Relaxed structures from a DFT study of F on N's site at the threading screw (c-type) dislocation in GaN (P63mc)

They can include metastable forms and reference structures, such as a clean host or a free molecule. Learned potentials proposed many of the starting structures, and made any amorphous part.

The defect in the dipole's cell (FGa336N335), relaxed in r2SCAN:
672
Lattice="17.5781 -19.2567 2.5678 20.6375 19.2567 -2.5087 0 0 10.3674" pbc="T T T"
N 15.393 13.294 -1.391
N 16.967 10.535 -1.338
N 23.314 10.561 -1.304
N 24.901 13.323 -1.292
N 20.14 10.551 -1.243
N 18.557 13.308 -1.189
N 21.73 13.32 -1.161
N 23.307 16.088 -0.991
Ga 13.745 8.704 -0.916
Ga 26.518 8.721 -0.886
N 20.14 16.076 -0.948
Ga 15.349 11.448 -0.798
Ga 15.337 5.954 -0.658
Ga 24.911 5.983 -0.675
Ga 16.938 8.703 -0.683
Ga 23.325 8.725 -0.667
Ga 24.928 11.471 -0.732
Ga 20.132 8.715 -0.597
Ga 18.539 11.455 -0.618
Ga 21.734 11.466 -0.597
Ga 16.95 14.199 -0.571
Ga 18.532 5.965 -0.509
Ga 21.724 5.976 -0.512
Ga 20.139 14.206 -0.459
Ga 23.33 14.217 -0.509
N 4.257 3.245 -0.253
Ga 16.941 3.216 -0.327
Ga 20.127 3.226 -0.279
Ga 23.307 3.238 -0.344
Ga 18.551 16.948 -0.239
Ga 21.725 16.961 -0.225
Ga 12.193 0.463 0.02
Ga 15.372 0.468 -0.01
Ga 18.547 0.47 0.002
Ga 21.708 0.48 0.01
Ga 24.842 0.497 -0.01
N 32.809 3.191 0.015
N 7.499 3.236 0.056
N 9.265 0.391 0.232
Ga 2.644 2.29 0.229
Ga 23.365 -2.264 0.376
Ga 5.835 2.289 0.35
Ga 34.469 2.259 0.386
N 28.265 -3.149 0.508
Ga 13.818 -2.286 0.479
N 31.221 5.948 0.479
N 9.052 5.96 0.501
Ga 26.538 -2.233 0.624
Ga 31.234 2.207 0.652
N 29.563 3.176 0.673
N 10.617 8.717 0.696
N 29.655 8.722 0.736
Ga 24.966 -5.016 0.785
N 8.948 -3.152 0.774
N 10.737 3.222 0.806
Ga 32.865 5.005 0.845
N 7.432 -5.933 0.918
Ga 12.239 -5.029 0.906
Ga 10.633 -2.247 0.936
Ga 9.052 2.389 0.871
Ga 7.396 5.038 0.87
N 28.059 5.96 0.935
N 12.217 5.955 0.971
N 13.786 8.71 1.039
Ga 10.648 -7.779 1.14
Ga 26.564 -7.773 1.081
Ga 8.984 7.788 1.149
N 26.484 8.728 1.07
Ga 28.144 -5.001 1.195
N 31.428 -3.192 1.155
N 15.384 11.454 1.155
N 24.9 11.494 1.224
N 5.821 -3.169 1.314
N 26.433 3.226 1.345
Ga 29.696 4.993 1.315
N 15.362 5.929 1.299
N 24.879 5.974 1.279
N 16.956 8.696 1.271
N 23.304 8.728 1.287
N 18.551 11.466 1.335
Ga 29.736 -7.784 1.447
Ga 9.064 -4.991 1.361
N 13.791 3.143 1.438
Ga 10.58 5.031 1.39
N 18.539 5.94 1.446
N 21.713 5.955 1.442
N 20.13 8.711 1.356
N 21.723 11.482 1.356
N 16.978 14.223 1.382
N 23.313 14.25 1.445
Ga 7.478 -7.778 1.498
N 34.555 -3.184 1.52
Ga 12.159 7.796 1.537
Ga 28.112 7.795 1.546
N 20.141 14.235 1.494
Ga 29.777 -2.342 1.555
N 16.955 3.171 1.63
N 23.292 3.196 1.61
Ga 13.749 10.548 1.647
Ga 31.345 -5.06 1.684
N 7.169 -0.375 1.66
N 27.877 0.412 1.724
N 20.128 3.186 1.677
Ga 26.523 10.561 1.716
N 18.556 16.991 1.715
N 21.723 17 1.73
Ga 5.881 -5.036 1.784
F 30.336 -0.461 1.822
N 4.181 -0.393 1.804
Ga 26.503 5.074 1.818
Ga 15.339 7.789 1.84
Ga 24.92 7.818 1.849
Ga 15.362 13.269 1.842
Ga 7.403 -2.256 1.887
N 1.06 -0.414 1.851
N 33.048 -0.39 1.864
N 36.147 -0.423 1.916
N 15.396 0.397 1.946
N 24.837 0.419 1.942
Ga 28.007 2.241 1.87
Ga 13.744 5.033 1.868
Ga 16.945 10.533 1.892
Ga 23.331 10.561 1.927
Ga 24.933 13.314 1.936
N 12.242 0.293 1.975
N 18.556 0.421 1.957
N 21.711 0.429 1.965
Ga 18.537 7.795 1.997
Ga 21.73 7.808 2.001
Ga 20.138 10.547 1.988
Ga 18.546 13.285 2.041
Ga 12.223 2.222 2.053
Ga 16.939 5.046 2.097
Ga 23.321 5.065 2.082
Ga 21.738 13.3 2.069
N 18.622 -16.021 2.249
Ga 4.262 -2.282 2.187
Ga 32.96 -2.298 2.154
N 2.634 2.353 2.186
Ga 20.131 5.055 2.161
Ga 23.332 16.054 2.237
N 15.408 -16.032 2.305
N 17.001 -2.339 2.275
N 20.184 -2.329 2.258
N 23.375 -2.328 2.336
Ga 8.808 0.345 2.305
Ga 15.369 2.29 2.317
Ga 24.899 2.316 2.266
N 34.478 2.34 2.348
N 5.813 2.382 2.3
Ga 20.14 16.038 2.281
N 13.827 -2.363 2.431
Ga 18.545 2.302 2.395
Ga 21.724 2.31 2.391
N 17.005 -13.292 2.501
N 20.216 -13.282 2.508
N 18.602 -5.076 2.482
N 21.798 -5.069 2.531
N 18.607 -10.551 2.604
N 17.004 -7.818 2.628
N 20.206 -7.81 2.615
N 15.41 -5.085 2.581
N 26.586 -2.337 2.59
Ga 2.627 0.463 2.588
Ga 5.73 0.475 2.582
N 31.275 2.357 2.632
N 13.789 -13.302 2.654
N 23.429 -13.283 2.689
N 15.4 -10.56 2.683
N 21.815 -10.544 2.682
N 24.993 -5.053 2.74
Ga 16.984 -0.455 2.698
Ga 20.143 -0.447 2.7
Ga 23.296 -0.434 2.724
Ga 26.469 -0.394 2.705
Ga 34.606 0.443 2.69
Ga 37.71 0.455 2.667
Ga 17.029 -16.973 2.8
N 13.807 -7.824 2.793
N 23.408 -7.8 2.754
Ga 13.835 -0.461 2.751
Ga 31.688 0.546 2.804
N 8.967 2.272 2.826
N 7.425 5.066 2.824
N 32.851 5.075 2.802
N 12.195 -10.55 2.91
N 25.016 -10.541 2.915
N 12.227 -5.096 2.858
N 10.676 -2.423 2.896
N 26.6 -7.783 3.037
Ga 18.598 -3.205 2.975
Ga 21.777 -3.195 3.011
Ga 4.214 3.217 2.973
Ga 15.421 -14.23 3.124
Ga 18.613 -14.22 3.058
Ga 21.799 -14.216 3.144
N 10.607 -7.779 3.097
Ga 15.433 -3.215 3.064
Ga 10.714 -0.537 3.107
N 9.031 7.776 3.107
Ga 17.015 -11.474 3.235
Ga 20.202 -11.464 3.238
Ga 17.018 -5.966 3.201
Ga 20.197 -5.955 3.18
N 28.193 -5.03 3.15
Ga 24.962 -3.166 3.184
Ga 32.897 3.206 3.216
Ga 15.425 -8.727 3.34
Ga 18.609 -8.715 3.255
Ga 21.792 -8.706 3.322
Ga 23.377 -5.943 3.311
N 9.01 -4.996 3.322
Ga 7.383 3.185 3.269
N 29.638 5.017 3.276
Ga 13.824 -11.479 3.386
Ga 23.386 -11.461 3.4
N 29.78 -7.779 3.404
Ga 13.847 -5.982 3.381
Ga 12.297 -3.246 3.362
N 10.626 4.977 3.352
Ga 24.972 -8.702 3.537
N 7.434 -7.76 3.455
N 29.869 -2.398 3.471
N 12.2 7.761 3.495
N 28.068 7.788 3.504
Ga 12.235 -8.716 3.569
Ga 26.547 -5.934 3.607
N 31.401 -5.063 3.635
N 13.785 10.539 3.603
Ga 10.645 -11.484 3.681
Ga 10.653 -5.942 3.725
N 5.848 -4.984 3.742
Ga 28.13 -3.186 3.698
Ga 8.98 5.934 3.725
Ga 31.287 5.935 3.703
N 26.488 10.559 3.672
N 7.432 -2.173 3.846
N 27.939 2.296 3.825
N 13.79 4.991 3.826
N 26.449 5.059 3.776
N 15.37 7.771 3.795
N 24.889 7.809 3.803
N 16.962 10.541 3.846
N 15.377 13.309 3.793
Ga 9.062 -8.704 3.901
Ga 28.145 -8.701 3.87
Ga 29.618 3.199 3.883
N 18.546 7.784 3.95
Ga 10.57 8.71 3.923
N 20.137 10.554 3.941
N 23.311 10.564 3.881
N 24.899 13.325 3.892
Ga 29.732 -5.949 4.037
Ga 9.081 -3.17 3.979
N 12.238 2.179 3.998
Ga 10.564 3.143 3.999
N 23.295 5.042 4.037
N 21.719 7.798 3.954
Ga 29.701 8.711 3.963
N 18.549 13.315 3.995
N 21.725 13.324 4.023
Ga 7.48 -5.937 4.146
N 32.99 -2.275 4.103
N 4.262 -2.234 4.143
N 16.958 5.016 4.051
N 20.129 5.03 4.115
N 24.857 2.285 4.224
Ga 12.15 5.939 4.199
Ga 28.103 5.962 4.162
N 20.125 16.082 4.237
N 23.301 16.09 4.193
Ga 29.81 -0.67 4.305
N 15.373 2.248 4.27
N 18.545 2.266 4.349
N 21.711 2.275 4.345
Ga 13.745 8.707 4.267
Ga 26.52 8.722 4.297
Ga 31.367 -3.278 4.381
Ga 15.342 11.458 4.384
Ga 5.903 -3.18 4.54
N 2.661 0.504 4.541
N 5.858 0.538 4.514
Ga 15.337 5.955 4.526
Ga 24.909 5.993 4.51
Ga 16.936 8.707 4.501
Ga 23.324 8.729 4.518
Ga 24.927 11.471 4.452
N 34.536 0.48 4.646
N 37.7 0.493 4.621
Ga 26.472 3.273 4.573
Ga 20.131 8.718 4.586
Ga 18.535 11.46 4.566
Ga 21.731 11.469 4.587
Ga 16.938 14.207 4.612
Ga 34.534 -3.239 4.746
N 13.768 -0.511 4.707
N 16.963 -0.493 4.652
N 20.139 -0.484 4.654
N 23.294 -0.481 4.679
N 26.401 -0.469 4.683
N 31.381 0.377 4.68
Ga 13.736 3.204 4.661
Ga 18.532 5.966 4.675
Ga 21.723 5.979 4.672
Ga 20.133 14.21 4.724
Ga 23.327 14.218 4.674
N 17.027 -16.916 4.758
Ga 27.986 0.56 4.839
Ga 23.309 3.242 4.836
N 18.587 -3.23 4.93
Ga 7.512 -0.405 4.9
N 4.258 3.245 4.93
Ga 16.942 3.216 4.857
Ga 20.13 3.226 4.905
Ga 18.53 16.953 4.946
N 18.612 -14.171 5.012
N 15.384 -3.237 5.02
N 21.791 -3.224 4.968
Ga 4.272 -0.45 5.039
Ga 21.716 16.962 4.959
N 15.413 -14.178 5.079
N 21.808 -14.162 5.098
N 20.205 -5.965 5.134
N 25.008 -3.21 5.147
Ga 1.08 -0.463 5.084
Ga 32.974 -0.536 5.123
N 10.464 -0.407 5.086
N 17.008 -11.442 5.189
N 20.211 -11.435 5.191
N 18.607 -8.704 5.208
N 16.999 -5.971 5.155
Ga 36.125 -0.48 5.155
Ga 12.194 0.463 5.204
Ga 15.374 0.468 5.175
Ga 18.552 0.471 5.187
Ga 21.72 0.483 5.196
Ga 24.868 0.514 5.16
N 7.5 3.236 5.24
N 32.831 3.212 5.179
N 13.804 -11.448 5.341
N 15.401 -8.71 5.294
N 21.813 -8.7 5.276
N 13.791 -5.97 5.338
N 23.414 -5.958 5.267
N 12.162 -3.211 5.325
N 23.413 -11.442 5.355
N 9.265 0.39 5.417
Ga 2.646 2.29 5.414
Ga 15.443 -16.053 5.532
Ga 18.62 -16.045 5.477
N 12.196 -8.711 5.525
N 25.016 -8.707 5.494
Ga 16.997 -2.286 5.504
Ga 20.181 -2.279 5.486
Ga 5.836 2.289 5.534
N 10.606 -11.474 5.639
N 26.618 -5.942 5.566
Ga 23.367 -2.261 5.564
Ga 34.48 2.264 5.57
Ga 17.019 -13.3 5.73
Ga 20.201 -13.291 5.738
N 10.589 -5.942 5.684
Ga 18.602 -5.036 5.712
N 28.25 -3.153 5.66
Ga 13.818 -2.286 5.663
N 9.053 5.959 5.684
N 31.23 5.952 5.663
Ga 18.608 -10.543 5.835
N 28.195 -8.716 5.827
Ga 20.2 -7.786 5.845
Ga 15.419 -5.042 5.812
Ga 21.789 -5.027 5.761
Ga 26.552 -2.218 5.789
N 29.59 3.196 5.832
Ga 13.836 -13.304 5.879
Ga 23.381 -13.295 5.915
Ga 15.423 -10.551 5.912
Ga 21.794 -10.538 5.912
N 9.019 -8.708 5.857
Ga 17.014 -7.794 5.858
Ga 31.277 2.293 5.869
N 10.618 8.716 5.879
N 29.655 8.721 5.92
Ga 13.828 -7.798 6.023
Ga 23.387 -7.779 5.984
N 29.784 -5.939 5.994
Ga 24.971 -5.006 5.968
N 8.948 -3.151 5.958
N 10.738 3.221 5.99
Ga 32.878 5.019 6.038
Ga 12.235 -10.554 6.136
Ga 24.979 -10.544 6.143
N 7.431 -5.932 6.102
Ga 12.24 -5.028 6.09
Ga 10.632 -2.247 6.12
Ga 9.052 2.388 6.054
Ga 7.396 5.038 6.054
N 28.064 5.953 6.118
N 12.218 5.953 6.155
N 13.788 8.707 6.223
Ga 10.648 -7.778 6.324
Ga 26.564 -7.77 6.264
N 31.371 -3.155 6.323
Ga 8.985 7.788 6.332
N 26.485 8.724 6.252
N 15.389 11.447 6.337
Ga 28.141 -4.98 6.372
N 24.901 11.492 6.407
Ga 9.063 -4.99 6.545
N 5.819 -3.168 6.499
N 26.478 3.174 6.525
Ga 29.707 5.007 6.505
N 15.364 5.927 6.483
N 24.895 5.955 6.464
N 16.959 8.692 6.455
N 20.134 8.707 6.54
N 23.31 8.72 6.471
N 18.553 11.465 6.519
N 21.726 11.479 6.54
Ga 29.734 -7.779 6.631
N 13.793 3.142 6.622
Ga 10.58 5.03 6.573
N 18.543 5.937 6.629
N 21.721 5.948 6.626
N 16.982 14.225 6.566
N 23.315 14.25 6.629
Ga 7.478 -7.778 6.681
N 34.526 -3.17 6.703
Ga 29.723 -2.218 6.749
Ga 12.159 7.794 6.72
Ga 28.112 7.792 6.73
N 20.144 14.235 6.677
N 7.166 -0.375 6.844
N 16.961 3.169 6.814
N 23.318 3.182 6.794
Ga 13.753 10.544 6.831
Ga 31.323 -5.029 6.863
N 28.231 0.352 6.858
N 20.139 3.181 6.861
Ga 26.523 10.558 6.9
N 18.563 16.991 6.898
N 21.726 17 6.913
Ga 5.88 -5.036 6.968
N 1.04 -0.412 7.037
N 4.174 -0.393 6.988
Ga 28.105 2.281 7.035
Ga 26.519 5.05 7.007
Ga 15.341 7.787 7.023
Ga 24.926 7.807 7.033
Ga 15.372 13.26 7.021
Ga 7.401 -2.256 7.071
N 32.908 -0.386 7.071
N 36.09 -0.415 7.108
N 15.403 0.397 7.13
N 18.573 0.419 7.142
N 24.959 0.409 7.122
Ga 13.745 5.032 7.052
Ga 16.949 10.529 7.076
Ga 23.334 10.556 7.11
Ga 24.934 13.313 7.12
N 29.526 -0.277 7.196
N 12.245 0.293 7.159
N 21.756 0.425 7.151
Ga 12.225 2.222 7.237
Ga 18.539 7.792 7.18
Ga 21.734 7.803 7.185
Ga 20.14 10.545 7.171
Ga 18.55 13.284 7.224
Ga 32.912 -2.304 7.347
Ga 16.941 5.044 7.281
Ga 20.136 5.052 7.345
Ga 23.328 5.056 7.267
Ga 21.74 13.298 7.252
N 18.624 -16.02 7.433
Ga 4.258 -2.282 7.371
N 20.197 -2.328 7.442
N 2.63 2.352 7.37
Ga 23.334 16.053 7.42
N 15.415 -16.028 7.489
N 17.006 -2.338 7.459
N 23.403 -2.326 7.521
Ga 8.807 0.345 7.49
Ga 15.372 2.29 7.5
Ga 24.925 2.308 7.465
N 34.458 2.342 7.527
N 5.811 2.381 7.483
Ga 20.143 16.038 7.464
N 13.83 -2.363 7.614
Ga 18.552 2.301 7.579
Ga 21.737 2.308 7.577
N 17.008 -13.29 7.685
N 20.218 -13.281 7.692
N 18.605 -5.073 7.666
N 21.804 -5.064 7.715
N 13.795 -13.296 7.837
N 18.608 -10.549 7.788
N 17.006 -7.816 7.812
N 20.209 -7.807 7.798
N 15.412 -5.084 7.765
N 26.648 -2.353 7.763
Ga 2.616 0.463 7.772
Ga 5.725 0.475 7.766
N 31.253 2.413 7.827
N 23.429 -13.282 7.873
N 15.402 -10.557 7.866
N 21.816 -10.542 7.866
N 23.411 -7.797 7.938
N 25.004 -5.047 7.923
Ga 13.838 -0.461 7.934
Ga 16.993 -0.454 7.881
Ga 20.167 -0.446 7.882
Ga 23.355 -0.433 7.906
Ga 26.564 -0.428 7.92
Ga 34.513 0.445 7.878
Ga 31.392 0.54 7.873
Ga 37.678 0.454 7.851
Ga 17.034 -16.972 7.986
N 13.808 -7.823 7.977
N 12.228 -5.096 8.042
N 8.966 2.272 8.01
N 7.424 5.065 8.008
N 32.851 5.07 7.994
N 12.197 -10.547 8.093
N 25.017 -10.541 8.099
N 10.677 -2.423 8.08
Ga 18.615 -14.219 8.242
N 26.601 -7.785 8.221
Ga 15.436 -3.214 8.247
Ga 18.606 -3.203 8.158
Ga 21.793 -3.189 8.195
Ga 4.211 3.216 8.157
Ga 15.425 -14.227 8.309
Ga 21.799 -14.215 8.328
N 10.607 -7.779 8.281
N 28.201 -5.043 8.338
Ga 10.715 -0.537 8.289
N 9.031 7.775 8.29
Ga 17.017 -11.472 8.42
Ga 20.203 -11.463 8.422
Ga 18.611 -8.713 8.438
Ga 17.021 -5.964 8.385
Ga 20.201 -5.951 8.364
Ga 24.997 -3.159 8.371
Ga 32.884 3.193 8.424
Ga 15.427 -8.725 8.524
Ga 21.795 -8.703 8.505
Ga 23.385 -5.938 8.493
N 9.01 -4.996 8.506
Ga 12.298 -3.245 8.545
Ga 7.381 3.184 8.452
N 10.625 4.977 8.535
N 29.626 5.018 8.466
Ga 13.828 -11.475 8.571
Ga 23.386 -11.461 8.584
N 7.434 -7.761 8.639
N 29.783 -7.786 8.588
Ga 13.848 -5.98 8.565
Ga 24.973 -8.702 8.721
N 29.929 -2.458 8.684
N 12.2 7.761 8.678
N 28.065 7.788 8.687
Ga 12.236 -8.714 8.753
Ga 26.552 -5.938 8.789
N 31.417 -5.076 8.816
N 13.788 10.536 8.787
Ga 10.648 -11.479 8.866
Ga 10.654 -5.941 8.909
N 5.848 -4.984 8.926
Ga 28.185 -3.212 8.897
Ga 8.979 5.933 8.909
Ga 31.282 5.93 8.888
N 26.488 10.558 8.855
N 7.433 -2.173 9.03
N 27.935 2.229 8.979
N 13.789 4.991 9.009
N 26.451 5.037 8.958
N 15.371 7.77 8.979
N 24.891 7.802 8.986
Ga 9.062 -8.705 9.085
Ga 28.147 -8.703 9.053
Ga 29.579 3.201 9.102
N 18.548 7.782 9.133
N 21.72 7.795 9.137
Ga 10.57 8.708 9.107
Ga 29.699 8.709 9.147
Ga 29.747 -5.957 9.217
Ga 9.081 -3.17 9.162
N 12.236 2.179 9.182
Ga 10.563 3.143 9.182
N 16.957 5.016 9.235
N 23.294 5.037 9.219
Ga 7.48 -5.938 9.329
N 33.001 -2.271 9.294
N 4.263 -2.234 9.326
Ga 29.69 -0.65 9.284
N 20.129 5.029 9.298
Ga 28.095 5.964 9.348
N 24.852 2.27 9.415
Ga 12.15 5.938 9.382
N 15.372 2.248 9.454
N 18.542 2.266 9.533
N 21.707 2.274 9.529
Ga 31.399 -3.296 9.579
Ga 5.903 -3.18 9.723
N 2.66 0.504 9.723
N 5.858 0.538 9.698
N 16.959 -0.494 9.834
N 20.13 -0.487 9.834
N 26.321 -0.543 9.844
N 31.317 0.395 9.821
N 34.522 0.482 9.823
N 37.695 0.493 9.802
Ga 13.735 3.204 9.844
Ga 26.489 3.238 9.76
N 17.018 -16.917 9.942
Ga 34.541 -3.234 9.93
N 13.767 -0.511 9.89
N 23.272 -0.488 9.852
N 18.586 -3.231 10.113
Ga 7.512 -0.404 10.083
N 18.61 -14.174 10.196
N 15.383 -3.237 10.204
N 21.789 -3.227 10.151
Ga 4.271 -0.45 10.222
Ga 27.924 0.419 10.223
N 15.41 -14.182 10.264
N 21.806 -14.163 10.282
N 16.998 -5.972 10.339
N 20.203 -5.966 10.318
N 25.005 -3.228 10.332
Ga 1.077 -0.462 10.264
Ga 32.917 -0.499 10.261
Ga 36.114 -0.477 10.327
N 10.464 -0.407 10.269
N 17.006 -11.444 10.373
N 20.21 -11.436 10.375
N 18.606 -8.705 10.391
N 23.412 -5.964 10.45
N 13.803 -11.45 10.525
N 23.413 -11.442 10.539
N 15.401 -8.711 10.478
N 21.812 -8.703 10.459
N 13.791 -5.971 10.521
N 12.162 -3.212 10.509
Ga 15.429 -16.06 10.716
Ga 18.613 -16.048 10.661
N 12.196 -8.712 10.709
N 25.016 -8.708 10.678
Ga 16.996 -2.286 10.688
Ga 20.179 -2.28 10.669
N 10.605 -11.477 10.823
N 26.62 -5.944 10.751
Ga 17.016 -13.303 10.914
Ga 20.199 -13.293 10.921
N 10.589 -5.943 10.868
Ga 18.602 -5.037 10.895
Ga 21.787 -5.03 10.944
Ga 18.607 -10.545 11.018
N 9.019 -8.709 11.041
N 28.196 -8.717 11.011
Ga 17.013 -7.795 11.042
Ga 20.199 -7.788 11.028
Ga 15.419 -5.043 10.995
Ga 13.833 -13.307 11.065
Ga 23.38 -13.296 11.099
Ga 15.422 -10.552 11.096
Ga 21.793 -10.54 11.095
Ga 13.828 -7.799 11.207
Ga 23.385 -7.783 11.167
N 29.793 -5.944 11.177
Ga 12.234 -10.556 11.321
Ga 24.978 -10.545 11.327
